Calculated properties

With DFT-r2SCAN, we obtain for Si: the Si(001) surface with 1 C, 2 Si and 2 H added, structure 22f138 an energy change from the start of -0.24 eV. With DFT-r2SCAN, we obtain for Ba2GdNbO6 (barium gadolinium niobate) (space group I4/m, No. 87) (remark: the magnetic order is undecided) a largest atomic magnetic moment of 6.84 Bohr magnetons, a μ_0M_s of 0.53 T and an energy gain of the FM state over the most stable alternative spin configuration of 0.0 meV per magnetic atom.